DFT results

Within LC-ωPBE-D3(BJ)/SMD//B3LYP-D4, the aqueous cleavage of the Al-O bond of Al(OH)2(H2O)-OSi(OH)3 (a cluster model of a silicate of Al) by HO2⁻ (keeping its O-O bond) (3 further explicit waters, etchant at 1 mol/L, a path on which the metal first binds the new group) (remark: this method missed its lab check; the metal has fewer neighbors than in many solids, so may react far more easily than its film; the metal may hold too few waters; ωB97M-V's barriers on metals are below measured ones; forms with a further bridge, which can be much lower, were left out) is found to have an effective activation Gibbs energy at 25 °C (maximum rise above the lowest preceding minimum, reactants included) of 67.3 kJ mol⁻¹ and a decadic logarithm of the Eyring–Polanyi rate per bond in s⁻¹ at 25 °C with etchant at 1 mol dm⁻³ of 1.0. Within rev-vdW-DF2, the reaction H2* → 2 H* on Si/Ti-terminated Ti5Si3(0001) (remark: this method missed its lab check; the program warned about an electronic state; the saddle is mainly another motion than the bond's breaking) is found to have an Ea from the adsorbed reactant of 0.10 eV and a transition-state energy referenced to the vapor-phase reactant of -0.28 eV. non-polar orthorhombic (Pbcn) HfO2 with Ba on 3.12% of the cation sites and compensating vacancies on 1.56% of the O sites (clamped to the polar phase's (001) plane at +1% biaxial strain, in its own lowest orientation, one quasi-random Hf31BaO63 cell) was studied in HSE06 on r2SCAN+rVV10 geometries (remark: not checked against measurements), where its HOMO offset relative to the polar Pca2_1 film, with levels aligned at the anions equals -0.24 eV and its CBM relative to the polar Pca21 film's CBM, anion-aligned equals -0.20 eV. Within harmonic transition-state theory on optB88-vdW//rev-vdW-DF2, the decomposition of adsorbed HF to F and H adatoms over aluminum-terminated gamma-TiAl(110) (remark: the same calculation in rev-vdW-DF2 missed its lab check on barriers) is found to have a log10 of the forward rate constant in s⁻¹ at 200 °C of 10.5, a log10 of the forward rate constant in s⁻¹ at 300 °C of 10.7, a log10 of the forward rate constant in s⁻¹ at 400 °C of 10.8, a log10 of the site-normalized backward rate constant in s⁻¹ at unit coverages, 300 °C of -4.1 and a log10 of the probability of reaction per surface impingement from the gas at 300 °C of -0.8. Within DFT-r2SCAN, an O atom (bonded to 2 Ga and 2 Zn; 2.78 Å from the defect) at an O vacancy holding two H (charge +2; as one H on metal and a hydroxyl; the missing O was bonded to 1 In, 1 Ga and 2 Zn; nearest metals Ga at 1.9 Å, Zn at 2.1 Å, Zn at 2.5 Å, In at 2.6 Å and Ga at 3.5 Å) in amorphous InGaZnO4 (cooled at 3 K/ps) (remark: not checked against measurements; a learned potential made the glass; includes a lasting rearrangement of the glass; without the cell's charged background, about 0.2 eV higher per unit of positive charge; with the core hole its sign may differ) is found to have an initial-state contribution to the O 1s binding energy shift from the average over O atoms in the defect-free film of -0.41 eV and an initial-state O 1s core-level binding energy shift relative to the same atom in the defect-free structure of 0.34 eV. Within CCSD(T)//ωB97X-D3(BJ), the gas-phase ion-pair formation e⁻ + GeH3Me → GeH2Me⁺ + H⁻ + e⁻ (remark: not checked against measurements) is found to have a minimum energy thermochemically required for the reaction at 0 K of 10.23 eV. a wurtzite-phase Al₀.₆₇Sc₀.₃₃N (0001) layer between two grounded Ti-terminated TiN (111) contacts (8 cation planes thick, ordered alloy with zigzag chains of the rarer cation, rock-salt TiN strained to fit the film, abrupt single-domain model, with 1/3 N removed for each outermost cation at its top interface, polarized away from the top interface, planes counted from the interface that the polarization points away from) was studied in r2SCAN+rVV10 (remark: not checked against measurements; the electrode is strained by up to 5.6%), where its average cation Bader charge in cation layer 7 equals 2.22 e and its average cation Bader charge in cation layer 8 equals 1.74 e. the aqueous cleavage of the Si-C bond of Si(OH)3-CH2OH (a cluster model of a low-k film, as made or after a plasma) by HF2⁻ (3 further explicit waters, etchant at 1 mol/L, associative path) was studied in B3LYP-D4/C-PCM (remark: this method missed its lab check; B3LYP-D4 and ωB97M-V disagree, so the saddle may be misplaced), where its Gibbs free energy increase at 25 °C between the two points that define the ωB97M-V barrier equals 167.4 kJ mol⁻¹. Within DFT-r2SCAN, an O atom (bonded to 3 In and 1 Ga; 3.41 Å from the defect) at interstitial H (charge -1; as H on metal; nearest metals Zn at 1.7 Å, In at 1.8 Å, Ga at 2.8 Å, In at 3.2 Å and Zn at 3.2 Å) in amorphous phase of In-Ga-Zn-O with 1:3:2 cation stoichiometry (remark: not checked against measurements; a learned potential made the glass; the structure isn't a minimum in HSE06; usually not the lowest form at this charge; without the cell's charged background, about 0.2 eV higher per unit of positive charge; with the core hole its sign may differ) is found to have an initial-state contribution to the O 1s binding energy shift from the average over O atoms in the defect-free film of -0.01 eV and an initial-state O 1s core-level binding energy shift relative to the same atom in the defect-free structure of 0.27 eV. an isolated neutral C–Os atom pair (lowest state identified, atoms colliding head-on, vs. initial relative kinetic energy) was studied in scalar-relativistic r2SCAN (remark: not checked against measurements; lacks spin-orbit coupling, which matters here), where its distance of closest approach at 1 eV equals 1.276 Å, its distance of closest approach at 3 eV equals 1.244 Å, its distance of closest approach at 10 eV equals 1.162 Å, its distance of closest approach at 30 eV equals 1.029 Å and its distance of closest approach at 100 eV equals 0.835 Å. The band of the antisymmetric C-H stretch of CH3 bonded to C (6 modes per cell) at the reacting site after the step Si-H* + Hf(NEtMe)4 → Si-Hf(NEtMe)3* + HNEtMe on H-terminated Si(111) (one H per surface Si atom) (in-plane cell area of 1.2 nm²) was studied in DFT-PBEsol (remark: the product may have lower forms), where its harmonic vibrational frequency (intensity-weighted average) equals 3027 1/cm. the surface reaction Al(CH₃CH(CH₂)CH₃)3(ads) → Al(CH₃CH(CH₂)CH₃)2(ads) + CH₃CH(CH₂)CH₃(ads) on NiAl(110) with mixed Al/Ni termination was studied in harmonic transition-state theory on rev-vdW-DF2 (remark: this method missed its lab check on barriers), where its log10 of the forward rate constant in s⁻¹ at 200 °C equals 11.7, its log10 of the forward rate constant in s⁻¹ at 300 °C equals 11.8, its log10 of the forward rate constant in s⁻¹ at 400 °C equals 11.9, its log10 of the site-normalized backward rate constant in s⁻¹ at unit coverages, 300 °C equals 8.0 and its log10 of the probability of reaction per surface impingement from the gas at 300 °C equals 0.0. The recoil ejection of NH from the surface of β-Si3N4(0001) with 6.0 Si-H and 6.0 NH per nm² (recoil: 11.21 eV to whole NH, direction: outward normal, N-Si bonds to surface: 2, depth of group's N below highest atom: 1.22 Å, cell: 1.50 nm², temperature: 0 K, one trajectory) was studied in r2SCAN molecular dynamics, where its vertical displacement of NH at 4.62 fs equals 0.54 Å, its vertical displacement of NH at 10.03 fs equals 1.06 Å, its vertical displacement of NH at 16.78 fs equals 1.57 Å, its vertical displacement of NH at 24.39 fs equals 2.00 Å, its vertical displacement of NH at 35.98 fs equals 2.51 Å and its vertical displacement of NH at 52.7 fs equals 3.02 Å. Within PBEsol at r2SCAN's lattice, hydrogen in an interstitial position neighboring indium on the tin site in rutile O₂Sn (charge 0, C1 symmetry, local vibrational mode: the 2nd highest of 3, a bend or wag of H across its bond to O) is found to have a harm. freq. of 1162 1/cm. Within r2SCAN+rVV10, free-standing defect-free H-phase MoS₂ monolayer with one Mo adatom, at 6% biaxial tensile strain (at the top of the penetration barrier) is found to have a vertical distance from the sheet midplane of 1.89 Å, a net Bader charge of Mo of 0.96 e, a Hirshfeld magnetic moment of Mo of 1.63 μ_B, a total magnetization of 2 μ_B, a minimum Mo–S distance of 2.29 Å and a shortest Mo-Mo distance of 2.32 Å. Within rev-vdW-DF2, the reaction COOH* → CO* + OH* on Mo(321) (remark: not checked against measurements) is found to have a reaction energy with each species adsorbed separately of -1.65 eV. a Si dangling bond (backed by two Si and one O) with added Cl near the interface of La-doped HfO2/SiO2 on Si(001) (0.4 Å into the Si from interface 4, the lower (001) face of Si against SiO2) was studied in HISS (remark: one site in one model; the site was built around H, so may be tight; a lower structure may be missing; not checked against measurements), where its passivation energy E_pass vs. molecular Cl₂ (EF = Ev + Eg/2 of Si, exothermic if negative) equals -3.19 eV and its reaction energy for passivation by HCl with release of 1/2 H₂ (EF at Si mid-gap, negative = exothermic) equals -2.17 eV. The reaction SiH3Me → SiH2Me* + H* (opening one of the surface's Si-Ge bonds; SiH3Me = methylsilane) on Si₀.₅Ge₀.₅(100)-(2×1) slab with one H adsorbed on each atom of the surface dimers (A = 1.22 nm² per cell) was studied in rev-vdW-DF2//r2SCAN+rVV10 (remark: not checked against measurements; one random arrangement of the alloy), where its energy change of reaction from isolated reactants to adsorbed products equals -0.27 eV. interfacial O in the Cu(111)/N-TiN(111) coincidence interface (N-terminated TiN) (area per solute 0.66 nm², supercell with 4:3 surface cells, rotation angle 30°, in-plane strains in TiN of -2.4% and -2.4%) was studied in DFT-PBEsol (remark: the same calculation in r2SCAN missed its lab check; an idealized interface, with no sites tried inside the TiN), where its Rice-Wang change in work of separation per solute atom, solute on the TiN fracture surface (negative if embrittling) equals -0.01 eV. Within ωB97M-V//ωB97X-D3(BJ), the gas-phase electron-impact dissociative ionization e + GeF₂Br → GeFBr⁺ + F + 2e (remark: not checked against measurements) is found to have a minimum energy thermochemically required for the reaction at 0 K of 13.41 eV. A Cl atom (in Cl2MoO2; bonded to Mo) of reacted MoO2Cl2 (split into Cl2MoO (on Al and Ru) and O (on Al and Ru)) on clean RuAl(110) slab (adsorbed at a surface density of 1.00 × 10¹⁴ per cm²) was studied in PBEsol ΔSCF on r2SCAN+rVV10 geometries (remark: its lab check passed, but had no case like this; other products may be lower), where its EB(Cl 2p3/2) (EF = 0, calibrated to one experimental line) equals 198.24 eV. A phosphorus monovacancy in InP (0 charge state, electron spin 1/2, approximately tetragonal (D2d) center) was studied in r2SCAN on HSE06 geometries (remark: this charge is never the stable one; a mean over unlike nuclei or directions), where its sum of In atomic spin populations equals 0.58 electrons and its sum of P atomic spin populations equals 0.42 electrons. Within DFT-r2SCAN, lithium on the gallium site in beta-Ga₂O₃ (C2/m) (Ga site with O coordination number 4 and average bond distance 1.84 Å, supercell moment 3 μB for charge +1, 2 μB for charge 0, metastable atomic arrangement for charge 0) (remark: the spin is unsure; the host also self-traps holes; from an extrapolated curve; such barriers missed their lab check, and real ones can be far lower) is found to have an Eb,p (classical, CC diagram, q = 0 before capture) of 0.07 eV and a Marcus hole-capture barrier, q = 0 of 0.07 eV. Within r2SCAN+rVV10, MgO(100) (initially clean) + 11.4 HF(ads) per nm² (surface area of 1.41 nm² per cell) (remark: a rebuilt layer, which a real surface needn't reach; from a provisional projection) is found to have a mean ICOHP of the intact O–Mg back bonds before modification, for surface O bonded to 1 H of the added atoms of -1.45 eV and a final-state average ICOHP of the unbroken back bonds to Mg of surface O atoms having 1 added H neighbours of -1.13 eV.